We ran r2SCAN ΔSCF on the Si_Al defect in aluminium arsenide (charge +1, atom: As with 1 Si at 2.40 Å and 3 Al at 2.50 Å, 2.4 Å from the defect) (remark: such values missed their lab check) and found that its ΔE_B(As 3d) relative to the perfect crystal is 0.76 eV, its As 3d BE shift due to initial-state effects, relative to the perfect lattice is 0.83 eV and its final-state contribution to the As 3d core-level shift relative to the perfect crystal is -0.07 eV. When a wurtzite AlN (10-10) slab model (space group P63mc, 6 cation layers, no substrate) (2×1 cell, with 4 H2O taken up on each face per 31 Å² cell) is calculated with r2SCAN+rVV10 (remark: not checked against measurements), the relative energy (bulk P63mc wurtzite plus free H2O at 0 K set to zero) is -410.5 meV per cation. We ran LAK + Landauer transport on the interface of fcc Ir(111) with overlying CsCl-type RuSi(110) (listed from the bottom up, matched at 13:7 surface cells, strained by up to 1%, close-packed rows parallel) (remark: the same calculation in r2SCAN missed its lab check on sharp joins of pure metals; an idealized interface) and found that its resistance-area product is 3.39 fΩ m², its mean electron reflection probability for incidence from the lower Ir is 88.9 %, its R̄ for electrons incident from the upper RuSi is 49.6 % and its Landauer conductance per unit area is 0.2045 ×10¹⁵ S/m². We ran ωB97M-V/SMD//B3LYP-D4 with 12 explicit outer waters on the aqueous half-reaction [Fe(C6H5O7)(H2O)3] + e⁻ ⇌ [Fe(C6H5O7)(H2O)3]⁻ (ligand, in any protonation state: citrate) (remark: the method's mean absolute error on like measurements is 0.19 V) and found that its standard half-cell reduction potential versus SHE is 0.69 V. When the reaction Zr* + 4 F* + 4 NH3(g) → Zr vacancy + Zr(NH2)4(g) + 4 HF(g) at a top Zr atom (originally bonded to 6 F) on β-ZrF4(100) slab (1.54 nm² cell) is calculated with ωB97M-V//r2SCAN+rVV10 (remark: r2SCAN+rVV10 missed its lab check on which materials etch), the overall reaction energy per atom removed is 8.60 eV. When the Sn_Hf defect in m-hafnium(IV) oxide (in the growth that favours it most, with chemical potentials relative to the elements of 0 eV for Sn and -5.8 eV for Hf) is calculated with r2SCAN with HSE06 band edges (remark: not checked against measurements), the formation energy at the VBM for charge state 0 is 0.54 eV, the formation energy at the VBM for charge state -1 is 5.14 eV, the formation energy at the VBM for charge state -2 is 9.35 eV and the E_form (E_F at midgap) is 0.54 eV. When the gas-phase dissociation V(O)Me3 → VMe3 + O is calculated with r2SCAN-D4//ωB97X-D3(BJ) (remark: not checked against measurements), the BDE at 0 K is 7.13 eV. We ran DFT-r2SCAN on polar Pca2₁ Hf0.5Zr0.5O2 containing Ga on 6.25% of cation sites together with compensating O-site vacancies on 1.56% of O sites ((001) film at +1% biaxial strain, one quasi-random Hf15Zr15Ga2O63 cell, uniform polarization reversal through the tetragonal structure) (remark: not checked against measurements; the tetragonal structure is distorted) and found that its energy offset of the reversed-polarization state from the starting state, without dopant migration is 30.3 meV per formula unit and its P_sp (half the switching charge along c) is 38.4 μC/cm2. When tetragonal (P42/nmc) Hf0.5Zr0.5O2 with Sc on 12.5% of the cation sites and Ta on 12.5% of the cation sites (stress-free, one quasi-random Hf12Zr12Sc4Ta4O64 cell) is calculated with r2SCAN+rVV10, the mean Born dynamical charge of Sc is 4.06 e, the mean Born dynamical charge of Hf is 5.32 e, the mean Born dynamical charge of Zr is 5.39 e, the mean Born dynamical charge of Ta is 6.18 e and the mean Born dynamical charge of O is -2.65 e. We ran DFT-r2SCAN on a Si dangling bond (backed by two Si and one Ge, a model of the Pb1 centre) near the interface of SiO2 on Si0.75Ge0.25(001) strained to Si (1.0 Å into the Si0.75Ge0.25 from interface 1) (remark: one site in one model; the same calculation in HSE06 failed its lab check on Si and SiC) and found that its 0/-1 CTL relative to the Si0.75Ge0.25 VBM is 0.56 eV. We ran ωB97M-V//ωB97X-D3(BJ) on the Mo(CO)2 + C6H6 dissociation channel of the isolated Mo(C6H6)(CO)2 molecule (remark: not checked against measurements; a ground state's spin is unsure) and found that its BDE at 0 K is 2.96 eV. When LuZn2 in Imma, orthorhombic (r2SCAN structure, axes a < b < c) is calculated with r2SCAN + Boltzmann transport with a constant mean free path (remark: this method missed its lab check; the bands' parts of the mean Hall coefficient nearly cancel, so unequal scattering could change even its sign), the apparent carrier concentration from the magnitude of the mean Hall coefficient at 295 K is 6.31 ×10²² cm⁻³ and the 295 K Hall mobility per nm of MFP is 0.718 cm2/V·s. We ran optB88-vdW on rev-vdW-DF2 geometries on an ordered monolayer of the amine C12H27N (R-NH2 → RNH2*, R = dodecyl) on bare Mo(110) (3.58 molecules per nm², 1 per cell) (remark: not checked against measurements) and found that its reaction energy per molecule relative to the uncoated surface and gas-phase molecules (negative = favorable) is -2.47 eV. When an O atom (neighbours Ga at 1.86 Å (which has 5 O), Zn at 2.00 Å (5 O), In at 2.20 Å (6 O), Zn at 2.40 Å (4 O); 2.91 Å from the defect) at interstitial H (charge -1; as H on metal; nearest metals Zn at 1.6 Å, Ga at 2.2 Å, Zn at 2.7 Å, Ga at 2.9 Å and In at 3.0 Å) in a-In–Ga–Zn–O with cation ratio In:Ga:Zn = 1:3:2 is calculated with LAK on r2SCAN geometries (remark: such values missed their lab check; a learned potential made the glass; usually not the lowest form at this charge), the ¹⁷O quadrupolar coupling constant C_Q is 3.71 MHz and the EFG asymmetry parameter η is 0.45. When gaseous FeI(CO)4 (name: tetracarbonyliodoiron) is calculated with r2SCAN-D4//ωB97X-D3(BJ) (remark: not checked against measurements; the double hybrid and the other functionals disagree; probably a little low, as the bonds to iodine come out too short), the vertical electron affinity EA_v is 2.17 eV and the vertical detachment energy of the anion is 3.49 eV. When the reaction O-H* + HfCl4 → O-HfCl3* + HCl at a full inhibitor layer of acetylacetone (enol) (bound by Hacac + OH* → C5H7O2* + H2O; 2.8 per nm²) on Cu2O(100) with 5.6 bridging OH per nm² (a model of copper's native oxide) (1.43 nm² cell, gas at 10 Pa) is calculated with transition-state theory on HSE06-D3(BJ)//r2SCAN+rVV10 (remark: not checked against measurements; with estimated vibrations), the log10(r_net / s⁻¹) per site at 150 °C, competing reactions neglected is -7.0, the log10(r_net / s⁻¹) per site at 250 °C, competing reactions neglected is -5.8 and the log10(r_net / s⁻¹) per site at 350 °C, competing reactions neglected is -4.9.